{"formula": "δ-rubidium lead iodide", "xc": "r2SCAN+rVV10", "ΔEf [eV/atom]": -1.13}
{"formula": "rhombohedral Ba2Cl3F13", "sg": "R-3, No. 148", "xc": "DFT-r2SCAN", "ΔEf [eV/atom]": -1.81}
{"formula": "monoclinic Bi2AlO5", "sg": "C2/c, No. 15", "xc": "r2SCAN+rVV10", "ΔEf [eV/atom]": -1.88}
{"formula": "cubic LiHgTl3Sb4", "sg": "P-43m, No. 215", "xc": "r2SCAN+rVV10", "ΔEf [eV/atom]": 0.00}
{"formula": "monoclinic YNi2F7", "sg": "P21/c, No. 14", "xc": "r2SCAN+U", "ΔEf [eV/atom]": -3.16}
{"formula": "tetragonal titanium orthosilicate", "sg": "I41/a, No. 88", "xc": "DFT-r2SCAN", "ΔEf [eV/atom]": -3.00}
{"formula": "monoclinic PbTiO4", "sg": "P21/c, No. 14", "xc": "r2SCAN+rVV10", "ΔEf [eV/atom]": -2.14}
{"formula": "marcasite-type cobalt diselenide", "xc": "r2SCAN+rVV10", "ΔEf [eV/atom]": -0.36, "experimental value": "CoSe2 (phase not stated): formation enthalpy = -105.5 kJ/mol (298 K)"}